At the DFT-r2SCAN level, L12 Fe3Ga (Pm-3m) shows a bulk modulus of 173 GPa.
At the r2SCAN+D4 level, hydrogen sulphide (H2S) (No. 57) shows a bulk modulus of 7 GPa.
At the DFT-r2SCAN level, Zr4AlN3 (No. 194) shows a bulk modulus of 190 GPa.
According to DFT-r2SCAN, TiCu4Al (P3m1) has a bulk modulus of 149 GPa.